Simulation summary

amorphous InGaZnO4 (cooled at 270 K/ps), O atom (of a hydroxyl; neighbours Ga at 2.00 Å (which has 4 O), Zn at 2.04 Å (4 O), Zn at 2.10 Å (4 O); H at 0.983 Å; 0.98 Å from the defect) at interstitial H (charge +1; as a hydroxyl; nearest metals Ga at 2.4 Å, Zn at 2.4 Å, Zn at 2.6 Å, Zn at 2.9 Å and Zn at 3.2 Å), 1 eV broadening, energy scale calibrated to ZnO's measured peak by LAK with a full core hole on r²SCAN geometries (remark: not checked against measurements; a learned potential made the glass) → O K-edge XANES peak cross-section (only peak) 1.64 Mb